Simulation summary

formula; symmetry; system; lab value; method; remark; electron affinity (EA) [eV]
BaS2 (010) surface; C2/c; 9.6 Å thin film; -; rVV10; -; 2.83
NbO5Ta (010) surface; P21/m; 7.7 Å thin film; -; PBE; -; 3.99
Ge2O6Ti (001) surface; C2; 17.6 Å thin film; -; PBE; -; 4.22
β-CSi (110) surface; -; 10.8-Å-thick slab passivated with hydrogen; -; PBE; -; 3.18
orthorhombic O3SnSr (001) surface; Pnma; 5.8 Å thin film; -; PBE+D3; -; 3.37
Sn2S3Se; C2/m; sheet, 1 layer; -; PBE+D3(BJ); doubtful; 5.33
ZrTiO4; P21; (001) surface, 5.1 Å film; -; vdW-DF-cx; -; 1.70
Pb3S2Se (11-20) surface; P-3m1; 8.4 Å thin film; -; LAK; -; 3.12
periclase (MgO); -; (001) surface, 12.5 Å thin film; MgO (Fm-3m): electron affinity = 0.85 eV; PBE; -; 1.40
GaInNSb (11-20) surface; R3m; 7.7 Å thin film; -; PBE; -; 4.32
AlIn3Ga2Se6; -; sheet; -; PBE; doubtful; 4.11
CdSe; -; film, in (10-10) orientation,, thickness of about 8 Å, with substitution of the outermost Se by S; -; PBE; -; 4.48